Simulation summary

Compound, Functional, Remark, Result, experimental value
Pt(111)–CaO(001) interface, r2SCAN+rVV10 with HSE06 band edges, -, Schottky barrier height for electrons 3.35 eV, -
interface between IrGe and GaAs(110), r2SCAN with HSE06 band edges, this method failed a lab check: a barrier's change between two contacts on one III–V crystal; this method failed a lab check: a barrier's change between two nitrides or other such compounds on Si or Ge, Schottky barrier height for electrons 0.718 eV; Schottky barrier height for holes 0.508 eV, -
monolayer MoS2 on Bi(0001), r2SCAN+rVV10 with HSE06 band edges, "this method failed a lab check: a barrier's change between two contacts, against spectra", Schottky barrier height for electrons 0.211 eV; Schottky barrier height for holes 1.87 eV, -
I4/mmm Y2BiO2(001) on F-43m SiGe(110), r2SCAN+rVV10 with HSE06 band edges, this method failed a lab check: a barrier's change between two metals on one substrate, Schottky barrier height for electrons 1.01 eV; Schottky barrier height for holes 0.00291 eV, -
P42/mnm IrO2(101) on R-3m B6O(10-11), r2SCAN+rVV10 with HSE06 band edges, this method failed a lab check: a barrier's change between two metals on one substrate, Schottky barrier height for electrons 1.93 eV; Schottky barrier height for holes 0.878 eV, -
Pd(001)–β-gallia-structured Ga₂O₃(100) interface, r2SCAN+rVV10 with HSE06 band edges, -, Schottky barrier height for electrons 0.914 eV, "Pd on Ga2O3 (β): Schottky barrier for electrons = 1.29 eV (single crystal, (010) face, 300 K, I-V)"
I-4 Ni3P(101) on R-3 MgTiO3(0001), r2SCAN+rVV10 with HSE06 band edges, this method failed a lab check: a barrier's change between two metals on one substrate, Schottky barrier height for electrons 1.60 eV; Schottky barrier height for holes 3.67 eV, -
film of Mg(101̄1) on KSnAs(101̄0), r2SCAN+rVV10 with HSE06 band edges, this method failed a lab check: a barrier's change between two metals on one substrate, Schottky barrier height for electrons 0.649 eV; Schottky barrier height for holes 0.212 eV, -
monolayer HfS2 on Mo(100), r2SCAN+rVV10 with HSE06 band edges, "the sheet didn't stay whole; this method failed a lab check: a barrier's change between two contacts, against spectra", Schottky barrier height for electrons 0.429 eV; Schottky barrier height for holes 1.62 eV, -
GeS monolayer contacted by RuO₂(110), r2SCAN+rVV10 with HSE06 band edges, "the sheet didn't stay whole; this method failed a lab check: a barrier's change between two contacts, against spectra", Schottky barrier height for electrons 1.54 eV; Schottky barrier height for holes 0.858 eV, -
Cr(110)–AlF₃(112̄0) interface, r2SCAN+rVV10 with HSE06 band edges, -, Schottky barrier height for electrons 3.33 eV, -
"Im-3m Ta(110) on R-3c AlF3(10-14), fit 2", r2SCAN+rVV10 with HSE06 band edges, this method failed a lab check: a barrier's change between two metals on one substrate, Schottky barrier height for electrons 3.67 eV; Schottky barrier height for holes 7.08 eV, -
Pmn21 WTe2(001) on Fd-3m ZnRh2O4(111), r2SCAN+rVV10 with HSE06 band edges, this method failed a lab check: a barrier's change between two metals on one substrate, Schottky barrier height for electrons 1.75 eV; Schottky barrier height for holes 1.18 eV, -
Ag(111)–ZnTiO₃(0001) interface, r2SCAN+rVV10 with HSE06 band edges, -, Schottky barrier height for electrons 2.33 eV, -
interface between C₄₉-TiSi₂ and InGaAs₂(110), r2SCAN with HSE06 band edges, this method failed a lab check: a barrier's change between two contacts on one III–V crystal; this method failed a lab check: a barrier's change between two nitrides or other such compounds on Si or Ge, Schottky barrier height for electrons 0.160 eV; Schottky barrier height for holes 0.359 eV, -
Ti(0001) on YF3(111) (β-YF3 structure), r2SCAN+rVV10 with HSE06 band edges, -, Schottky barrier height for electrons 2.99 eV, -
interface between Y₃Si₅ and Si(111), r2SCAN with HSE06 band edges, this method failed a lab check: a barrier's change on adding atoms, Schottky barrier height for electrons 0.193 eV; Schottky barrier height for holes 0.926 eV, -
film of ZrN(100) on Nd₂O₃(0001), r2SCAN+rVV10 with HSE06 band edges, this method failed a lab check: a barrier's change between two metals on one substrate; 4f levels left out, Schottky barrier height for electrons 1.17 eV; Schottky barrier height for holes 4.10 eV, -
MoTe₂ monolayer contacted by Mo(111), r2SCAN+rVV10 with HSE06 band edges, "this method failed a lab check: a barrier's change between two contacts, against spectra", Schottky barrier height for electrons 0.605 eV; Schottky barrier height for holes 0.771 eV, -
"film of TiAl(101) on CaSe(100), lattice match 2", r2SCAN+rVV10 with HSE06 band edges, this method failed a lab check: a barrier's change between two metals on one substrate, Schottky barrier height for electrons 0.588 eV; Schottky barrier height for holes 2.26 eV, -
Fm-3m LaSe(100) on F-43m TiPtSn(100), r2SCAN+rVV10 with HSE06 band edges, this method failed a lab check: a barrier's change between two metals on one substrate, Schottky barrier height for electrons 0.643 eV; Schottky barrier height for holes 0.562 eV, -
Pt on CdZnTe2(001), r2SCAN with HSE06 band edges, this method failed a lab check: a barrier's change between two contacts on one III–V crystal; this method failed a lab check: a barrier's change between two nitrides or other such compounds on Si or Ge, Schottky barrier height for electrons 0.487 eV; Schottky barrier height for holes 0.990 eV, -
"Fm-3m Pt(111) on R-3m RbDyS2(0001), fit 2", r2SCAN+rVV10 with HSE06 band edges, this method failed a lab check: a barrier's change between two metals on one substrate; 4f levels left out, Schottky barrier height for electrons 2.86 eV; Schottky barrier height for holes 0.280 eV, -
RuAl(110) on ZrO2(111) (baddeleyite structure), r2SCAN+rVV10 with HSE06 band edges, -, Schottky barrier height for electrons 1.66 eV, -